Simulation summary

At the r2SCAN level, NiO₂F (C222₁) shows a lattice constant b of 6.100 Å, a lattice constant c of 4.681 Å, a density of 4.880 g/cm³ and a mean distance to the nearest neighbour of 1.601 Å.
At the PBEsol level, aluminium antimonide (P6₃/mmc) ((0001) in-plane biaxial strain of -2%) shows a lattice constant a of 3.989 Å, a lattice constant c of 6.590 Å, a density of 5.441 g/cm³, a mean distance to the nearest neighbour of 2.831 Å, a shortest distance from Sb to its first shell of neighbours of 2.831 Å and a longest distance from Sb to its first shell of neighbours of 2.831 Å. Measurements on unstrained AlSb (zincblende, F-43m) find a density of 4.23 g/cm³.
According to HSE06, Li₆YLuAs₄ (C2/m) ((100) in-plane biaxial strain of +1%) has a volume of 17.4 Å³/atom.
According to WC, Zr2TiPd3Zn6 (Imm2) has a volume of 15.1 Å³/atom.
At the PBEsol level, cobalt(II) metasilicate (Pmma) shows a largest spin moment on one atom of 2.694 μB.
According to HSE06, Cu₂GaBTe₄ (I4̄) (-1% uniaxial deformation along [100]) has a calculated smallest direct gap of 1.849 eV.
At the AK13 level, Al2Ga2GeO8 (C2/m) shows a mean electronic relative permittivity of 3.114 and a long-wavelength refractive index (mean over directions) of 1.765.
According to r2SCAN, CuPbGeAs₃ (P1) has a formation energy of -0.01 eV/atom.
At the HSE06 level, BaZn₂GeGa (I4mm) (remark: without LO-TO splitting) shows a highest zone-center phonon of 191 cm-1.
At the PBEsol level, YPt₃B₂ (P6/mmm) shows a bulk modulus of 229 GPa.
At the r2SCAN level, aluminum orthovanadate (Cmcm) shows a static dielectric constant of 9.1.
According to PET-OMat-S (machine-learned potential), Co2TaAl3 (Cmmm) has a formation energy of -0.26 eV/atom.